DFT results

With rVV10, we obtain for CaThBr₆ (Pmma, #51) a B0 of 28 GPa.